## Ti5CuBi3 in P6_3/mcm
G₀W₀@r²SCAN results
hot-electron lifetime at 2 eV (G0W0): 3.5 fs
G0W0 electron inelastic mean free path at 2 eV: 0.5 nm
G0W0 electron inelastic mean free path at 5 eV: 0.4 nm
G0W0 quasiparticle lifetime of holes 2 eV below the Fermi level: 4.9 fs
G0W0 hole inelastic mean free path at 2 eV: 1.3 nm

## Cd2OS in I-42d
AMSET without the carriers' screening of phonons (r²SCAN's bands fitted to HSE06's, with spin-orbit coupling) results
AMSET electron drift mobility at room temperature: 341 cm²/Vs
maximum n-type power factor at room temperature (AMSET): 2.3 μW/(cm K²)
Seebeck coefficient calculated with AMSET at room temperature and an electron concentration of 10¹⁹ cm⁻³: -92 uV/K
maximum n-type thermoelectric figure of merit at room temperature for an assumed κL: 0.06
second-best-axis μn at room temperature computed with AMSET: 330 cm²/Vs
polar optical phonon scattering rate of electrons in the pure crystal at room temperature: 25.6 per ps

## Mn3Pd5 in Cmmm
r²SCAN+DMFT at 600 K with a fixed double counting results
relative change in ρ at one-tenth of the assumed scattering rate: 20 %
paramagnetic-state power factor at 600 K from dynamical mean-field theory: 10.1 μW/(cm K²)
paramagnetic-state electron thermal conductivity at 600 K from dynamical mean-field theory: 15.7 W/m-K

## Sr6HfO8 in Fm-3m
r²SCAN results
density ρ: 5.31 g/cm³
energy relative to competing phases: 24 meV/atom
atomisation energy per atom: 5.83 eV atom⁻¹

## Cu2HgSiTe2Se2 in Fmm2, temperature: 300
r²SCAN+rVV10 results
phonon thermal conductivity κph in the direction where it is highest, from the Boltzmann equation with r2SCAN at room temperature: 1.05 W/m-K
κL (avg., isotopically pure, 300 K, r2SCAN-BTE): 0.97 W/m-K
τ_4ph⁻¹/τ_tot⁻¹ for heat-carrying modes (r2SCAN-BTE, T = 300 K): 34.0 %
cutoff MFP giving half of the total lattice thermal conductivity at room temperature by the BTE with the r2SCAN meta-GGA: 8.0 nm
BTE-calculated LTC along the a axis at room temperature using r2SCAN: 1.02 W/m-K
lattice thermal cond. κ_latt ∥ b (T = 300 K, r2SCAN, Boltzmann eq.): 1.05 W/m-K

## Nb3Mo13(01-15) slab in R-3m
r²SCAN results
surface energy σ: 3.21 J m⁻²

## double perovskite strontium magnesium tungstate in I4/m, temperature: 300
Boltzmann equation in PBEsol results
average lattice thermal conductivity at room temperature from the Boltzmann transport equation (PBEsol): 2.01 W/m-K
lowest directional κL at room temperature from the PBEsol phonon Boltzmann transport equation: 1.91 W/m-K
PBEsol-BTE phonon thermal conductivity anisotropy factor (maximum/minimum) at room temperature: 1.16
mean relative phonon linewidth at room temperature (BTE, PBEsol): 5.05 %
interband tunnelling share of κ_lat at room temperature (Boltzmann equation, PBEsol functional): 22.84 %

## Ba3Hf2O7 in I4/mmm
r²SCANh results
ΔEf: -3.54 eV atom⁻¹

## chalcopyrite zinc germanium diarsenide
AMSET (on HSE06's bands) results
μn (photodiode): 10317.6 cm²/Vs
photodiode hole mobility μh: 685.9 cm²/Vs

## Ag2CdSiSeS3 in Cm
PBEsol, with the gap widened to HSE06's results
ε∞ (scissor-corrected to the HSE06 gap): 6.0
static dielectric constant with the band gap corrected to the HSE06 value: 9.4

## TaNbW in Fmm2
r²SCAN results
width of the photon-energy range with indefinite permittivity: 0.00 eV
CIELAB chroma C*ab: 2
L* value: 78.6
a*: 1
b* color value (+ yellow, − blue): 2
lowest plasma energy ħω_p over all polarisations: 7.25 eV

## Cu2InAlS4 in I-4
strained cells' levels (r²SCAN, without spin-orbit coupling) results
hole deformation potential Ξh: 0.9 eV